{"formula": "SrZrO3", "sg": "Pnma", "case": "interstitial O", "xc": "r2SCAN with HSE06 band edges", "zero phonon line (electron capture at charge -1) [eV]": 2.72, "relaxation energy (electron capture at charge -1) [eV]": 1.71, "mean phonon energy (electron capture at charge -1) [meV]": 72, "lower bound on the Huang Rhys factor (electron capture at charge -1)": 23.7, "classical barrier to nonradiative capture (electron capture at charge -1) [eV]": 0.15, "emission peak if radiative (electron capture at charge -1) [eV]": 1.01}
{"formula": "DyBi2O4I", "sg": "P4/mmm", "case": "Eu_Bi", "xc": "r2SCAN with HSE06 band edges", "remark": "further charges may be stable; 4f levels left out", "transition level above valence band (0/-1) [eV]": 1.62, "transition level below conduction band (0/-1) [eV]": 0.55}
{"formula": "La2ZrS5(100) slab", "sg": "Pnma", "case": "outermost layer ZrS, subsurface 2 S, from the bulk band edges", "xc": "hybrid DFT (HSE06)", "electron affinity [eV]": 4.02}
{"formula": "GeSi3", "sg": "P-4m2", "case": "V_Ge", "xc": "r2SCAN with HSE06 band edges", "zero phonon line (hole capture at charge -1) [eV]": 0.71, "relaxation energy (hole capture at charge -1) [eV]": 0.18, "mean phonon energy (hole capture at charge -1) [meV]": 24, "lower bound on the Huang Rhys factor (hole capture at charge -1)": 7.5, "classical barrier to nonradiative capture (hole capture at charge -1) [eV]": 0.39, "emission peak if radiative (hole capture at charge -1) [eV]": 0.53}
{"formula": "LiSbF6(0001) slab", "sg": "R-3", "case": "outermost layer a half-occupied layer of Li, subsurface 3 F, from the bulk band edges", "xc": "hybrid DFT (HSE06)", "electron affinity [eV]": 3.33}
{"formula": "HfAs8O18", "sg": "C2/c", "case": "Cl on O's site, site 8f at 0.2 0.44 0.56, in the growth that favours it most", "xc": "r2SCAN with HSE06 band edges", "formation energy with Fermi level at valence band top (charge +1) [eV]": -0.24, "formation energy with Fermi level at valence band top (charge -1) [eV]": 4.49}
{"formula": "BaMg4Zn", "sg": "Pmma", "case": "(101) surface, ending in half a plane of Mg over Ba", "xc": "DFT (r2SCAN)", "outer atoms move out from slab middle (Mg) [Å]": -0.18}
{"formula": "LiNbCl6", "sg": "R-3", "case": "Ti on Nb's site, in the growth that favours it most", "xc": "r2SCAN+rVV10 with HSE06 band edges", "remark": "The perfect crystal gains by a distortion that a defect or a carrier set off in another calculation, so it is probably unstable at 0 K, and these numbers are for the undistorted form", "formation energy with Fermi level at valence band top (charge +1) [eV]": 0.85, "formation energy with Fermi level at valence band top (charge 0) [eV]": 1.78, "formation energy with Fermi level at valence band top (charge -1) [eV]": 2.73}
{"formula": "Cu2MoSe4", "sg": "P-42m", "case": "interstitial Se", "xc": "DD-RSH-CAM", "transition level above valence band (+1/0) [eV]": 0.63, "transition level below conduction band (+1/0) [eV]": 0.99}
{"formula": "SrY2O4", "sg": "Fd-3m", "case": "Mg_Y", "xc": "r2SCAN with HSE06 band edges", "transition level above valence band (0/-1) [eV]": 1.17, "transition level below conduction band (0/-1) [eV]": 4.11}
{"formula": "Ga7BN8", "sg": "Cm", "xc": "r2SCAN with HSE06 band edges", "n type limit below conduction band [eV]": 0.53}
{"formula": "Ag2Cu(NO3)4", "sg": "P-1", "case": "neutral Ag vacancy, site 2i at 0.06 0.8 0.53, Ag-rich", "xc": "DFT (r2SCAN)", "unrelaxed formation energy [eV]": 1.47, "change of net moment [μB]": -1}
{"formula": "Ba2Sr3InAl5", "sg": "P-6m2", "case": "(10-11) surface, ending in Ba (out of BaAl) over half a plane of Sr and InAl3 and, on the other side, ending in half a plane of Sr over Al (out of BaAl) and Al", "xc": "DFT (r2SCAN)", "mean surface energy [J/m²]": 0.69, "mean tensile surface stress averaged over directions [N/m]": 0.7}
{"formula": "Cu2MgSnSe4", "sg": "I-4", "case": "Mg on Cu's site, site 2c at 0 0.5 0.25, in the growth that favours it most", "xc": "r2SCAN with HSE06 band edges", "formation energy with Fermi level at valence band top (charge +1) [eV]": -0.25, "formation energy with Fermi level at valence band top (charge 0) [eV]": 0.71}
{"formula": "GaN", "case": "P diffusing interstitially, singly negative", "xc": "hybrid DFT (HSE06)", "remark": "In r2SCAN a form with the displaced host atom further from the guest, or the host further rearranged, lies up to 0.5 eV below the lowest compact form; In earlier runs, with structures that HSE06 relaxed itself, its barrier was 1.66 eV, so r2SCAN's may not suit this or the later methods; this method missed its lab check", "migration barrier (within the (0 0 1) plane) [eV]": 1.46}
{"formula": "ordered inverse spinel MgGa2O4", "sg": "P4_122", "case": "Mg_Ga, on the 4b lattice site at 0.5, 0.24, 0", "xc": "r2SCAN with HSE06 band edges", "emission width at 300 K (electron capture at charge 0) [eV]": 0.68}
{"formula": "α-Zn2V2O7", "sg": "C2/c", "case": "Zn on V's site", "xc": "hybrid DFT (HSE06)", "transition level above valence band (+2/+1) [eV]": 1.64, "transition level below conduction band (+2/+1) [eV]": 2.39, "transition level above valence band (+1/0) [eV]": 1.83, "transition level below conduction band (+1/0) [eV]": 2.21, "transition level above valence band (0/-1) [eV]": 2.34, "transition level below conduction band (0/-1) [eV]": 1.70}
{"formula": "RbMnO2(110) slab", "sg": "P-1", "case": "outermost layer Rb, subsurface Rb", "xc": "r2SCAN+U", "moment within spheres of topmost atoms (Mn) [μB]": 3.24}
{"formula": "tetragonal As2O5", "case": "Mo_As, crystallographic site 4a located at 0.1, 0.1, 0", "xc": "r2SCAN with HSE06 band edges", "emission width at 300 K (hole capture at charge 0) [eV]": 0.68}
{"formula": "MgZnSn2As4", "sg": "I-4", "case": "O_As", "xc": "r2SCAN+rVV10 with HSE06 band edges", "remark": "further charges may be stable", "zero phonon line (hole capture at charge -1) [eV]": 0.55, "relaxation energy (hole capture at charge -1) [eV]": 0.25, "mean phonon energy (hole capture at charge -1) [meV]": 14, "lower bound on the Huang Rhys factor (hole capture at charge -1)": 17.1, "classical barrier to nonradiative capture (hole capture at charge -1) [eV]": 0.09, "emission peak if radiative (hole capture at charge -1) [eV]": 0.30}
{"formula": "β-Ga2O3", "case": "Be_Ga-Zn_Ga", "xc": "hybrid DFT (HSE06)", "transition level above valence band (0/-1) [eV]": 1.42, "transition level below conduction band (0/-1) [eV]": 2.76, "transition level above valence band (-1/-2) [eV]": 1.82, "transition level below conduction band (-1/-2) [eV]": 2.36}
{"formula": "m-HfO2", "case": "Sc_Hf-Sr_Hf", "xc": "hybrid DFT (HSE06)", "remark": "the host may rearrange around Sc_Hf–Sr_Hf(-1)", "net spin moment (charge -1) [μB]": 0}
{"formula": "Sc2(CN2)3", "sg": "R-3c", "case": "Al_Sc", "xc": "r2SCAN with HSE06 band edges", "transition level above valence band (+1/0) [eV]": 0.62, "transition level below conduction band (+1/0) [eV]": 4.05}
{"formula": "SrCaZnAs2(010) slab", "sg": "Cmc2_1", "case": "outermost layer Sr, subsurface As", "xc": "r2SCAN+rVV10", "calculated gap at face [eV]": 0.86}